DFT results

| crystal | space group | case | method | remark | result |
|---|---|---|---|---|---|
| Ba2MgB2O6 (01-18) surface | No. 166 | terminated by 2 O over B, from the bulk band edges | DFT-r2SCAN | - | conduction band minimum below the vacuum level -0.84 eV |
| ordered PbZr0.5Ti0.5O3 | No. 99 | O monovacancy (VO), Wyckoff 4d, x = 0.26, y = 0.26, z = 0.35 | r2SCAN with HSE06 band edges | further charges may be stable | (2+/+) double donor level above the valence band 2.92 eV; (2+/+) double donor level below the conduction band 0.55 eV |
| Zr3O3N2 | Cmcm | Zr vacancy, site 4c at 0 0.19 0.25, in the growth that favours it most | r2SCAN with HSE06 band edges | - | charge-state +2 formation energy (E_F at the VB maximum) 3.06 eV; charge-state +1 formation energy (E_F at the VB maximum) 4.72 eV; charge-state 0 formation energy (E_F at the VB maximum) 6.64 eV; charge-state -1 formation energy (E_F at the VB maximum) 9.20 eV; charge-state -3 formation energy (E_F at the VB maximum) 14.10 eV; charge-state -4 formation energy (E_F at the VB maximum) 15.69 eV |
| ordered Hf0.75Zr0.25O2 | No. 1 | native O interstitial (O_{i}) | r2SCAN with HSE06 band edges | - | number of unpaired electrons per defect of charge +2 0.00; number of unpaired electrons per defect of charge +1 1; number of unpaired electrons per defect of charge 0 0.00; number of unpaired electrons per defect of charge -2 0.00 |
| spinel ZnY2Se4 | - | Zn monovacancy (VZn), Δμ at the growth limit of lowest defect ΔH_f | r2SCAN+rVV10 with HSE06 band edges | - | charge-state +2 formation energy (E_F at the VB maximum) 1.88 eV; charge-state -2 formation energy (E_F at the VB maximum) 2.69 eV |
| C12H12Br2N2Zn | P-1 | (01-1) surface, ending in H (out of CH3) over CH (out of ZnCH2), half a plane of C, N, 2 H (out of 3 H) and CH, from the bulk band edges | r2SCAN+rVV10 | - | conduction band minimum below the vacuum level 2.53 eV |
| CrPuO6 | C2 | - | r2SCAN+rVV10 | - | E_exfol 18.8 meV Å⁻²; energy of exfoliation 61 meV per atom; ionisation energy of the monolayer 8.14 eV |
| Fe3Al13 | R3c | (02-21) surface, ending in FeAl2 over Al and Fe | DFT-r2SCAN | - | E_vac − E_F 4.26 eV |
| ZnGa2Se4 (zinc selenogallate) | No. 111 | antisite Zn on the Ga sublattice (ZnGa) | DFT-HSE06 | further charges may be stable | (0/-) acceptor level above the valence band 0.33 eV; (0/-) acceptor level below the conduction band 1.85 eV |
| C8H7EuO9S | No. 2 | - | r2SCAN+rVV10 | - | NN H–O separation 0.97 Å; NN H–C separation 1.08 Å; NN C–O separation 1.26 Å; minimum C–C interatomic distance 1.38 Å; NN O–S separation 1.46 Å; NN Eu–O separation 2.40 Å |
| monoclinic HfO2 | P21/c | Y on Hf's site next to Y on Hf's site | PBE0 | the host may rearrange around Y_Hf–Y_Hf(+1); the host may rearrange around Y_Hf(+1) | association energy (Y_{Hf}^0 + Y_{Hf}^+ ⇌ (Y_{Hf}–Y_{Hf})^+, energy released on pairing) 0.43 eV |
| AlLa3O6 | No. 36 | native La interstitial (La_{i}), Δμ at the growth limit of lowest defect ΔH_f | r2SCAN with HSE06 band edges | - | ΔH_f (E_F = E_VBM + E_g/2) 1.26 eV |
| ordered Cd0.5Zn0.5Te | No. 8 | antisite Cd on the Zn sublattice (CdZn), under growth conditions most conducive to the defect, on the 2a site at (0.75, 0, 0.42) | r2SCAN+rVV10 with HSE06 band edges | - | ΔH_f (E_F = E_VBM + E_g/2) -0.04 eV |
| PtAgF6 (1 0 -1) surface | No. 2 | terminated by a half layer of F over F | DFT-r2SCAN | - | sphere-integrated magnetisation of the outermost silver atoms 0.40 μB |
| Ca3In2As4 | Pnnm | Sn on In's site | r2SCAN+rVV10 with HSE06 band edges | - | (+/0) donor level above the valence band 0.85 eV; (+/0) donor level below the conduction band 0.02 eV |
| K3Al2As3 | P21/m | C on As's site, site 2e at 0.31 0.25 0.47, in the growth that favours it most | r2SCAN+rVV10 with HSE06 band edges | further charges may be stable | ΔH_f (E_F = E_VBM + E_g/2) 0.93 eV |